First-principles data

[r²SCAN+rVV10] orthorhombic KNbO3, Cs_K center, 1 in 6: calculated widest gap near the Fermi level = 2.533 eV, calculated gap between filled and empty levels = 2.533 eV
[vdW-DF3-opt2] Mg2RhIn3 [Pmma]: density of states within about 0.4 eV of the Fermi level = 0.349 states/eV per atom
[DFT-r2SCAN] Cu2BiO4 [I4_1/a] (remark: doubtful): energy of formation = -0.93 eV per atom
[DFT-r2SCAN] TaPd7 [C2/m], neutral Pd vacancy (next to 12 Pd), 32-atom cell: mean outward shift of the defect site's first shell of neighbours = -0.018 Å, largest shift of a host atom = 0.022 Å
[r²SCAN+SOC] TaNb2W4Mo [Pmmm], Mo_Ta^{×} center, 32-atom cell: density of states within about 0.4 eV of the Fermi level = 0.476 states/eV per atom
[WC] Zr2ZnIn [Pmmm], (110) surface, 9.9 Å film: work function = 3.86 eV
[r²SCAN+rVV10] Fe4Co3 [R-3m]: density of states within about 0.2 eV of the Fermi level = 0.390 states/eV per atom, spin polarisation near the Fermi level = -31.63 %, largest spin moment on one atom = 3.007 μB
[DFT-PBEsol] BeAg2SnS4 [I-4]: volume = 20.6 Å³ per atom